First-principles data

According to DFT (PBE), rutile GeO₂ (space group No. 136) (-1% [001] uniaxial strain) has a hole eff. mass (directional harmonic avg.) of 1.429 m_e, a strain-induced change in total energy of 1.172 meV/atom and a stress along the uniaxial loading direction (positive for tension) of -3.845 GPa. According to DFT (PBEsol), GeSi₂O₆ (space group No. 21) (at p = 12 GPa) (remark: doubtful) has a hole eff. mass (directional harmonic avg.) of 2.156 m_e. According to DFT (PBEsol), Ca₂GaTaO₆ (space group No. 87) (remark: doubtful) has a hole eff. mass (directional harmonic avg.) of 2.279 m_e. According to DFT (PBEsol), a free-standing 2D crystal of MoSSe (ΔL/L_0 = +1.5% along the in-plane direction orthogonal to a shortest lattice vector, other dimensions clamped) (remark: doubtful) has a hole eff. mass (directional harmonic avg.) of 5.410 m_e. According to DFT (PBE), Al4Sb3As (space group P-43m) has a hole eff. mass (directional harmonic avg.) of 0.164 m_e, an arithmetic mean of the Voigt and Reuss shear moduli of 30.81 GPa, a Hill-averaged Young's modulus of 77.41 GPa, an elastic constant C11 of 81.90 GPa and an elastic constant C12 of 38.38 GPa. According to rev-vdW-DF2, WMo3Se3Te5 (space group P3m1) (remark: doubtful) has a hole eff. mass (directional harmonic avg.) of 2.582 m_e. At the DFT (PBEsol) level, MgZn3O4 (space group P3m1) (-3.6% biaxial strain in the (0001) plane, other dimensions held) (remark: doubtful: the differences between the cells may be largely numerical noise or rounding) shows a hole eff. mass (directional harmonic avg.) of 0.762 m_e. At the DFT (PBEsol) level, Mg3NAs (space group Pnma) shows a hole eff. mass (directional harmonic avg.) of 0.215 m_e. According to DFT-LDA, a sheet of BiSbS3 (+1.5% biaxial strain in its plane) (remark: doubtful) has a hole eff. mass (directional harmonic avg.) of 1.117 m_e. In the lab, unstrained ZnS (phase not stated) shows a hole mass of 0.58 m_e (300 K, zincblende and wurtzite not distinguished). According to DFT-LDA, 4H-ZnS (space group P63mc) (+1% biaxial strain in the (0001) plane) has a hole eff. mass (directional harmonic avg.) of 0.384 m_e, a strain-induced change in total energy of 1.754 meV/atom and a half-trace of the in-plane stress tensor (compression negative) of 1.669 GPa. At the DFT-LDA level, CaSe (space group No. 225) (using the PbSe cell parameters) shows a hole eff. mass (directional harmonic avg.) of 0.388 m_e. According to DFT (PBEsol), K2CuAs (space group Cmcm) has a hole eff. mass (directional harmonic avg.) of 1.587 m_e. At the DFT (PBE) level, Ba₂ZrTiO₆ (space group No. 38) (+3% (001) biaxial strain) shows a hole eff. mass (directional harmonic avg.) of 1.316 m_e, a strain-induced change in total energy of 21.92 meV/atom and a half-trace of the in-plane stress tensor (compression negative) of 7.554 GPa. At the DFT (PBE) level, Na₂KSe₃ (space group No. 38) (remark: doubtful: the gap is so narrow that the bands may be inverted) shows a hole eff. mass (directional harmonic avg.) of 1.150 m_e. According to TPSS, rock-salt SrO (space group Fm-3m) has a hole eff. mass (directional harmonic avg.) of 0.855 m_e. According to DFT (PBE), TiSiC₂ (space group No. 156) (remark: doubtful) has a hole eff. mass (directional harmonic avg.) of 1.922 m_e.